Calculated properties

Rh₄Ir₅ in I4/mmm, #139, (001) face, 7.6 Å film
functional: r2SCAN meta-GGA
⟨dNN⟩: 2.633 Å
vertical distance between the film's topmost and bottommost nuclei: 5.629 Å
shortest interatomic contact: 2.619 Å

Rb₂GeCl₄Br₂ in I4/mmm, #139, Va_Ge⁰ defect, 36-atom cell
functional: r2SCAN meta-GGA
average outward relaxation of the first-neighbor shell around the defect: -0.056 Å
displacement d_max of the most displaced host atom: 1.131 Å

ZnCu₂SiS₂Se₂ in C2, #5, Ni_Cu defect, 1 in 8
functional: N12
cell spin magnetic moment: 1 μ_B
largest local magnetic moment (spin contribution): 0.616 μ_B

Cu₂La₂CaO₆ in I4/mmm, #139, (101) face, 7.4 Å film
functional: HSEsol
N(E) within ~0.2 eV of EF: 0.349 states/eV per atom